First-principles data

r²SCAN predicts that the (01-12) surface of Fe5Sn (P-3m1) has a work function φ of 4.6 eV. r²SCAN predicts that the (031) surface of Ni2Pd (Immm) has a work function φ of 4.7 eV. r2SCAN+rVV10 predicts that the (113) surface of ZrPt6Sn (P4/mmm) has a work function φ of 5.0 eV. r2SCAN+rVV10 predicts that the (001) surface of Ag2BiCuSe4 (I-42m) has a work function φ of 5.6 eV. r²SCAN gives the (201) surface of CaCo2Si3 (Cmcm) (no spin) a work function φ of 4.0 eV. r²SCAN gives the (100) surface of MgHf4N5 (I4/m) a work function φ of 2.4 eV. r2SCAN+rVV10 gives the (111) surface of YB4 (P4/mbm) a work function φ of 3.2 eV. Experiment gives YB4 (phase not stated) a work function of 3.45 eV (1890 K, effective work function, approximate, thermionic emission). r²SCAN predicts that the (111) surface of Nb4NiSi (P4/mcc) (no spin) has a work function φ of 4.1 eV. r²SCAN gives the (201) surface of FeNi5Al2 (Pbam) a work function φ of 4.8 eV. r²SCAN gives the (31-1) surface of Ti4BN2 (C2/m) a work function φ of 3.9 eV. r2SCAN+rVV10 gives the (331) surface of TiNbTc2 (Fm-3m) a work function φ of 4.2 eV. r²SCAN gives the (114) surface of La3Zn4Ga4 (Immm) a work function φ of 3.8 eV.